DFT results

PBEsol+D3(BJ) predicts that ordered Cd0.5Zn0.5Te0.5Se0.5 [#160] (remark: doubtful: it includes the strain energy of another functional's geometry) has an E_form of -0.4 eV per atom. DFT-PBE gives C6 Nb5 Ta1 [#189] (remark: doubtful: it includes the strain energy of another functional's geometry) an E_form of -0.5 eV per atom.